Simulation summary

Q: What does r2SCAN meta-GGA give for tetragonal CuAu₂Zn (space group P4/mmm)?
A: The mean Bader charge on copper atoms is 0.34 e, the mean Bader charge on gold atoms is -0.49 e and the mean Bader charge on zinc atoms is 0.63 e.

Q: What does r2SCAN meta-GGA give for orthorhombic Cd₂(SeO₃)F₂ (space group Pnma)?
A: The mean Bader charge on cadmium atoms is 1.46 e, the mean Bader charge on selenium atoms is 2.10 e, the mean Bader charge on oxygen atoms is -1.15 e and the mean Bader charge on fluorine atoms is -0.78 e.

Task: estimate the r2SCAN+U result for triclinic Ba₄FePu₃O₁₂ (space group P1̄).
Answer: mean Bader charge on barium atoms 1.58 e, mean Bader charge on iron atoms 1.91 e, mean Bader charge on plutonium atoms 2.43 e and mean Bader charge on oxygen atoms -1.29 e

Task: estimate the r2SCAN+rVV10 result for monoclinic Ba₂TiS₄ (space group P2₁/c).
Answer: mean Bader charge on barium atoms 1.50 e, mean Bader charge on titanium atoms 1.78 e and mean Bader charge on sulfur atoms -1.20 e

Task: estimate the r2SCAN meta-GGA result for monoclinic ScZr₅Ir₆ (space group C2/m).
Answer: mean Bader charge on scandium atoms 1.63 e, mean Bader charge on zirconium atoms 1.70 e and mean Bader charge on iridium atoms -1.69 e

Q: What does r2SCAN meta-GGA give for tetragonal MgAgGa₂ (space group P4/mmm)?
A: The mean Bader charge on magnesium atoms is 1.59 e, the mean Bader charge on silver atoms is -0.69 e and the mean Bader charge on gallium atoms is -0.45 e.

Task: estimate the r2SCAN+rVV10 result for monoclinic VSe₂ (space group C2/m).
Answer: mean Bader charge on vanadium atoms 1.40 e and mean Bader charge on selenium atoms -0.70 e

Q: What does r2SCAN meta-GGA give for tetragonal Ca₄Al₆WO₁₆ (space group I4̄)?
A: The mean Bader charge on calcium atoms is 1.64 e, the mean Bader charge on aluminum atoms is 2.57 e, the mean Bader charge on tungsten atoms is 2.92 e and the mean Bader charge on oxygen atoms is -1.56 e.

Task: estimate the r2SCAN meta-GGA result for monoclinic Sr₃Cu₂Si₄ (space group C2/m).
Answer: mean Bader charge on strontium atoms 1.38 e, mean Bader charge on copper atoms -0.57 e and mean Bader charge on silicon atoms -0.75 e

Q: What does r2SCAN meta-GGA give for hexagonal ScPd₂Al₃ (space group P6/mmm)?
A: The mean Bader charge on scandium atoms is 1.63 e, the mean Bader charge on palladium atoms is -2.62 e and the mean Bader charge on aluminum atoms is 1.20 e.

Task: estimate the r2SCAN+rVV10 result for monoclinic Ba₂Ag₃US₆ (space group C2/m).
Answer: mean Bader charge on silver atoms 0.38 e, mean Bader charge on barium atoms 1.48 e, mean Bader charge on uranium atoms 2.14 e and mean Bader charge on sulfur atoms -1.04 e

Task: estimate the r2SCAN+rVV10 result for tetragonal TlInCl₄ (space group I4₁/amd).
Answer: mean Bader charge on thallium atoms 0.80 e, mean Bader charge on indium atoms 1.68 e and mean Bader charge on chlorine atoms -0.62 e

Task: estimate the r2SCAN+U result for Sr2CrSnO6 (space group C2/m).
Answer: mean Bader charge on strontium atoms 1.63 e, mean Bader charge on chromium atoms 2.12 e, mean Bader charge on tin atoms 2.58 e and mean Bader charge on oxygen atoms -1.32 e

Task: estimate the r2SCAN+U result for monoclinic Fe₂Nb₂O₇ (space group C2/m).
Answer: mean Bader charge on iron atoms 1.53 e, mean Bader charge on niobium atoms 2.79 e and mean Bader charge on oxygen atoms -1.23 e

Q: What does r2SCAN meta-GGA give for trigonal PbTiTeO₆ (space group P3̄1c)?
A: The mean Bader charge on lead atoms is 1.57 e, the mean Bader charge on titanium atoms is 2.35 e, the mean Bader charge on tellurium atoms is 3.42 e and the mean Bader charge on oxygen atoms is -1.22 e.

Task: estimate the r2SCAN meta-GGA result for BaSr2Ga2Al3 (space group P63/mmc).
Answer: mean Bader charge on barium atoms 1.16 e, mean Bader charge on strontium atoms 1.26 e, mean Bader charge on gallium atoms -1.72 e and mean Bader charge on aluminum atoms -0.07 e